Computed values

## PtNi2Si3 (space group R3m), Al substituting for Si (site 1 of 3), 1 in 12
PET-OMAD-S (machine-learned potential) results
substitution energy E_sub: -0.32 eV

## NbVO5 (space group Pnma), In substituting for V, 1 in 4
HSE06 hybrid DFT results
substitution energy E_sub: 8.72 eV

## Ca2 Ni12 P7 (space group P-6, No. 174), S-for-P substitution (S_P) (9-fold site), 1 in 14
PET-OMAD-S (machine-learned potential) results
substitution energy E_sub: 0.33 eV

## D019 WIr3, Pd-for-W substitution (Pd_W), 1 in 6
MACE-MPA-0 (machine-learned potential) results
substitution energy E_sub: 1.87 eV

## Mn1 Ni7 (space group Fm-3m, No. 225), Ti-for-Mn substitution (Ti_Mn), 1 in 4
DFT (PBEsol) results
substitution energy E_sub: -1.27 eV

## Ca1 Ru1 Zn1 (space group C2/m, No. 12), Hf-for-Ca substitution (Hf_Ca), 1 in 12
DFT (PBEsol) results
substitution energy E_sub: -0.11 eV

## As1 Bi1 K2 Mg2 (space group P4mm, No. 99), Cu-for-Mg substitution (Cu_Mg), 1 in 8
HSE06 hybrid DFT results
remark: doubtful: it includes the strain energy of another functional's geometry
substitution energy E_sub: 1.72 eV

## Ba1 F5 I1 Sn2 (space group Pmma, No. 51), Cl-for-F substitution (Cl_F) (site 3 of 3), 1 in 20
GAM results
remark: doubtful: it includes the strain energy of another functional's geometry
substitution energy E_sub: 2.49 eV

## Ag4 Ca1 Mg1 (space group F-43m, No. 216), Au-for-Mg substitution (Au_Mg), 1 in 4
HSE06 hybrid DFT results
remark: doubtful: it includes the strain energy of another functional's geometry
substitution energy E_sub: -0.17 eV

## Rh3Ga5 (space group P-1), Al substituting for Ga (site 2 of 5), 1 in 20
r2SCAN+rVV10 results
substitution energy E_sub: -0.47 eV

## Ni1 Ti2 (space group Fd-3m, No. 227), Pb-for-Ti substitution (Pb_Ti) (14-fold site), 1 in 16
DFT (PBEsol) results
substitution energy E_sub: 0.12 eV

## perovskite YGaO3, Ge-for-Ga substitution (Ge_Ga), 1 in 8
N12 results
remark: doubtful: it includes the strain energy of another functional's geometry
substitution energy E_sub: 2.71 eV

## B4 Mo1 Nb1 W2 (space group Amm2, No. 38), Ga-for-B substitution (Ga_B) (site 1 of 3), 1 in 12
LAK results
remark: doubtful: it includes the strain energy of another functional's geometry
substitution energy E_sub: 3.03 eV

## Ca2 O4 Sn1 (space group Pbam, No. 55), Nb-for-Sn substitution (Nb_Sn), 1 in 4
SevenNet-0+D3(BJ) (machine-learned potential) results
substitution energy E_sub: -1.85 eV

## orthorhombic Ba2In2O5, Al-for-In substitution (Al_In) (4-fold site), 1 in 8
vdW-DF2 results
remark: doubtful: it includes the strain energy of another functional's geometry
substitution energy E_sub: -4.38 eV

## Cd1 Cu2 S2 Se2 Sn1 (space group C2, No. 5), Br-for-Se substitution (Br_Se), 1 in 8
DFT-LDA results
remark: doubtful: it includes the strain energy of another functional's geometry
substitution energy E_sub: 0.11 eV

## Ge1 In1 La4 (space group P21/m, No. 11), Ba-for-La substitution (Ba_La) (next to 2 Ge and 1 In), 1 in 16
PET-OMat-S (machine-learned potential) results
substitution energy E_sub: 0.63 eV

## pyrochlore In2Ge2O7, Y-for-In substitution (Y_In), 1 in 8
DFT (PBEsol) results
substitution energy E_sub: -5.48 eV

## NiAs-type PtSn (space group P63/mmc, No. 194), As-for-Sn substitution (As_Sn), 1 in 24
PET-OMat-S (machine-learned potential) results
substitution energy E_sub: 0.71 eV

## monoclinic InVO4 (space group C2/m, No. 12), C-for-O substitution (C_O) (site 4 of 5), 1 in 16
DFT-LDA results
remark: doubtful: it includes the strain energy of another functional's geometry
substitution energy E_sub: 8.06 eV

## Al2 C1 Fe2 La2 (space group C2/m, No. 12), Lu-for-La substitution (Lu_La), 1 in 8
r2SCAN meta-GGA results
substitution energy E_sub: 0.02 eV

## Ge3 Pd6 Sr2 (space group P31m, No. 157), K-for-Sr substitution (K_Sr), 1 in 6
DFT (PBEsol) results
substitution energy E_sub: 2.11 eV

## Ba4 Pd1 Zn3 (space group Pmm2, No. 25), In-for-Zn substitution (In_Zn) (site 3 of 3), 1 in 12
DFT (PBEsol) results
substitution energy E_sub: -0.46 eV

## C1 Hf1 N2 Zr2 (space group I4/mmm, No. 139), O-for-C substitution (O_C), 1 in 5
LAK results
remark: doubtful: it includes the strain energy of another functional's geometry
substitution energy E_sub: -2.87 eV

## C2 S1 Se1 Ti4 (space group P-6m2, No. 187), As-for-S substitution (As_S), 1 in 4
r2SCAN+SOC results
substitution energy E_sub: 1.75 eV

## Ag6 Au7 (space group R-3m, No. 166), Pb-for-Ag substitution (Pb_Ag) (16-fold site), 1 in 24
DFT (PBEsol) results
substitution energy E_sub: -0.13 eV

## Cu1 Pd1 Te4 (space group P2/m, No. 10), Se-for-Te substitution (Se_Te) (next to 1 Cu and 2 Pd), 1 in 32
HSE06 hybrid DFT results
substitution energy E_sub: 0.12 eV

## Ca1 Cu6 Mg6 (space group C2/m, No. 12), Zn-for-Cu substitution (Zn_Cu) (site 2 of 2), 1 in 12
optB88-vdW results
remark: doubtful: it includes the strain energy of another functional's geometry
substitution energy E_sub: -0.14 eV

## Al4 Ir2 Rh1 Ti1 (space group R-3m, No. 166), In-for-Al substitution (In_Al) (8-fold site), 1 in 16
optB88-vdW results
remark: not the ground state; doubtful: it includes the strain energy of another functional's geometry
substitution energy E_sub: 1.83 eV

## tetragonal zircon BiVO4, In-for-vanadium substitution (In_V), 1 in 6
DFT (PBEsol) results
substitution energy E_sub: 7.58 eV

## Be1 Te4 Zn3 (space group P-4m2, No. 115), Cl-for-Te substitution (Cl_Te) (next to 2 Be and 2 Zn), 1 in 16
HSE06 hybrid DFT results
remark: doubtful: it includes the strain energy of another functional's geometry
substitution energy E_sub: 1.50 eV

## 6H-BaRuO3 (space group P63/mmc, No. 194), Au-for-Ru substitution (Au_Ru) (site 2 of 2), 1 in 6
HSE06 hybrid DFT results
remark: doubtful: it includes the strain energy of another functional's geometry
substitution energy E_sub: 3.80 eV